Ag3Al2GaSe6 (C2) by rSCAN (remark: doubtful: it includes the strain energy of another functional's geometry) → formation energy -0.64 eV/atom
Co2NiSn4 (R-3m) by MACE-MPA-0 (machine-learned potential) → formation energy -0.07 eV/atom
1T-silicon ditelluride by rVV10 → lowest optical phonon at the zone centre (negative if imaginary) 76.91 cm⁻¹
In3NPAs (P3m1) by SevenNet-0 (machine-learned potential) → formation energy 0.06 eV/atom
Sn2S3Se (Ima2), -3% (001) biaxial strain, out-of-plane dimension fixed by DFT (PBEsol) → energy relative to the unstrained cell 14.00 meV/atom, mean in-plane stress, positive in tension -3.340 GPa
CsHgBiBr3Cl3 (P1) by DFT-LDA → calculated smallest direct gap 2.709 eV
La3Tl2Al (C2/m) by DFT (PBEsol) (remark: doubtful: it relaxed to a cell whose proportions differ from the given one's by over 8%) → calculated band gap 0.00 eV
Hf2InGa (P4/mmm) by DFT (r2SCAN) → volume 19.7 Å³/atom